First-principles data

- Ta2RuPt in I4/mmm, Mo incorporated on the Ru sublattice, substituted fraction x = 1/8: HSE06 hybrid DFT ΔE_sub 1.32 eV
- Sc5S7 in C2/m, O incorporated on the S sublattice (site 4 of 4), substituted fraction x = 1/21: DFT-LDA (remark: doubtful: it includes the strain energy of another functional's geometry) ΔE_sub -1.70 eV
- La2Co5B4 in Fmmm, Rh incorporated on the Co sublattice (site 2 of 3), substituted fraction x = 1/15: PET-OMat-S (machine-learned potential) ΔE_sub -0.45 eV
- B2 PdAl in Pm-3m, W incorporated on the Pd sublattice, substituted fraction x = 1/16: SOGGA11 (remark: doubtful) ΔE_sub 2.23 eV
- Tl5Te2Br in I4/mcm, Cl incorporated on the Br sublattice, substituted fraction x = 1/4: HSE06 hybrid DFT (remark: doubtful: it includes the strain energy of another functional's geometry) ΔE_sub -0.06 eV
- MgCd3Zn4O8 in Pm, Hg incorporated on the Cd sublattice (site 3 of 3), substituted fraction x = 1/6: SevenNet-0 (machine-learned potential) ΔE_sub 1.73 eV
- Sc6ZnTe2 in P-62m, Y incorporated on the Sc sublattice (12-fold site), substituted fraction x = 1/18: DFT (PBEsol) ΔE_sub 0.30 eV
- Sr5As3 in P6_3/mcm, Ge incorporated on the As sublattice, substituted fraction x = 1/12: HSE06 hybrid DFT ΔE_sub 1.65 eV
- NbRh in P4/mmm, Pt substituting for Rh, 1 in 16: DFT (PBEsol) ΔE_sub -0.62 eV
- WMn2 in Fd-3m, Cr substituting for Mn, 1 in 16: optB86b-vdW (remark: doubtful: it includes the strain energy of another functional's geometry) ΔE_sub 0.29 eV
- SrNiSn3 in I4mm, Ca incorporated on the Sr sublattice, substituted fraction x = 1/5: r2SCAN meta-GGA ΔE_sub 0.40 eV
- LiBr in P42/mnm, Te substituting for Br, 1 in 16: DFT (PBEsol) ΔE_sub 3.32 eV